Computed values

crystal, symmetry, case, functional, remark, result
β-Si₃N₄, #176, "P_Si defect, μ_tot(q = -1) = 0 μB, μ_tot(q = -2) = 1 μB", DFT (r2SCAN), "it has rearranged away from the named sites; one charge is never the lowest (negative U); from an extrapolated curve; such barriers missed their lab check, and real ones can be far lower", Marcus capture barrier (electron capture at charge -1) 0.24 eV; Marcus capture barrier (hole capture at charge -2) 1.11 eV
amorphous Al₂O₃ surface of 7.2 OH/nm² carrying the O-MoOCl₃* product of the MoOCl₄ step O-H* + MoOCl₄ → O-MoOCl₃* + HCl, -, "H2 adsorbed, supercell area 1.11 nm², p_gas = 10 Pa", transition-state theory on r²SCAN+rVV10, not checked against measurements; one patch of a glass that a learned potential made; the slab has a lower form, "log10 of the equilibrium fractional coverage by the intact molecule, ignoring reactions (250 °C) -8.1"
Mo, #229, "Nᵢ defect, supercell size: 108 sites", DFT (r2SCAN), -, Bader charge of N -1.51 e; shortest N-Mo distance 1.94 Å; coordination number of N 6; relaxation volume 8.0 Å³; lowest principal value of the elastic dipole tensor 6.7 eV; middle principal value of the elastic dipole tensor 6.7 eV
methylated a-SiO₂ (SiOCH model) with 2.8 Si-CH₃ and 1.4 OH per nm², -, "reaction C6H15OSi* + H* → C6H16OSi at a full inhibitor layer of butyl(dimethylamino)dimethylsilane (bound by SiMe2(nBu)(NMe2) + H* → SiC6H15* + C2H7N; 0.7 per nm²), 1.45 nm² of surface per supercell", optB88-vdW//r²SCAN+rVV10, "r2SCAN+rVV10 missed its lab check on layers' densities and losses; from a constrained structure, not a true saddle; one patch of a glass that a learned potential made; the products lie above the transition state; the saddle may be that of another motion; the slab may have a lower form", activation barrier 5.42 eV
amorphous 1:3:2 indium-gallium-zinc oxide, -, "O atom (neighbours Ga at 1.82 Å (which has 4 O), Ga at 1.87 Å (5 O), Zn at 2.01 Å (5 O); 3.31 Å from the defect) at an O vacancy (charge +2; the missing O was bonded to 1 In, 1 Ga and 1 Zn; nearest metals In at 2.4 Å, Zn at 2.4 Å, Ga at 3.2 Å, Ga at 3.3 Å and In at 3.4 Å)", LAK with a full core hole on r²SCAN geometries, such values missed their lab check; a learned potential made the glass; includes a lasting rearrangement of the glass, shift of the onset of the O K-edge absorption (relative to the same atom without the defect) -0.77 eV; shift of the centroid of the O K-edge absorption (relative to the same atom without the defect) 0.12 eV
amorphous In-Ga mixed oxide with a molar In-to-Ga ratio of 1:5, -, "In atom (neighbours O at 2.09, 2.12, 2.18, 2.23 and 2.28 Å; nearest metal Ga at 3.13 Å; 6.49 Å from the defect) at an O vacancy holding one H (charge 0; as H on metal; the missing O was bonded to 3 Ga; nearest metals Ga at 1.7 Å, Ga at 1.8 Å, Ga at 2.2 Å, Ga at 3.4 Å and Ga at 3.5 Å)", LAK on r²SCAN geometries, a learned potential made the glass; it may ionize in a larger cell; this form is never the stable one in HSE06, net s spin on the atom (in its PAW sphere) 0.006 electrons; net p spin on the atom (in its PAW sphere) 0.000 electrons; net d spin on the atom (in its PAW sphere) 0.000 electrons
2H-stacked WS₂ (P63/mmc) in which nitrogen substitutes for 2.08% of the sulfur atoms (impurity density 7.7×10²⁰ cm⁻³), -, "layered crystal in bulk form, neutral dopant superlattice, r2SCAN+rVV10 cell parameters of the undoped host, SOC excluded", r²SCAN on r²SCAN+rVV10 geometries, not checked against measurements, Fermi level below the valence band edge (undoped host with as many holes in rigid bands) 0.424 eV; density of states at the Fermi level (undoped host with as many holes in rigid bands) 3.1e+21 per eV per cm³
TiO₂ in the anatase structure with Ti-site substitution of 1 Zr per 8 f.u., -, "(101)-oriented film under 0% biaxial strain, space group P4̄2m, axes of the ideal anatase cell, single domain, 0 K, constant strain", r²SCAN+rVV10 with PBEsol's Born charges and ε∞, this method missed its lab check, mean static permittivity 61.3; static permittivity normal to the film 71.9; static permittivity along a 79.0; static permittivity along b 79.1; static permittivity along c 25.8